Task: estimate the DFT (PBEsol) result for TaMgN₂ (R-3m).
Answer: average volume per atom 10 Å^3/atom

Task: estimate the DFT (r2SCAN) result for In₂CuAgAu₂ (P-4m2).
Answer: ΔEf -0.1 eV/atom